Within GGA-PBEsol, Nb₃C₂ (C2/m, #12) is found to have a lowest optical phonon at the zone centre (negative if imaginary) of 167.4 cm⁻¹, an electron-phonon coupling constant λ of 0.445 and an electrons' mean free path at 300 K of 4.633 nm.